Calculated properties

When the gold–gallium complex (Au_Si–Ga_Si) in Si (charge -1, spin 1/2, about Cs symmetry, nucleus: Si with 4 Si at 2.35 to 2.37 Å, 2.36 Å from the atom with the most spin, mean of 2 alike) is calculated with PBEsol on HSE06 geometries, the net spin on the atom (in its Voronoi cell) is 0.037 electrons.
When an In atom (bonded to 5 O; 3.02 Å from the defect) at an O vacancy holding one H (charge +1; as H on metal; the missing O was bonded to 4 Zn; nearest metals Zn at 1.9 Å, Zn at 2.0 Å, Zn at 2.0 Å, Zn at 2.6 Å and In at 3.0 Å) in amorphous indium zinc oxide with an atomic In:Zn ratio of 1:5 is calculated with HSE06 on r²SCAN geometries (remark: such values missed their lab check, which had only other elements; a learned potential made the glass), the quadrupole coupling C_Q of ¹¹⁵In is -290 MHz.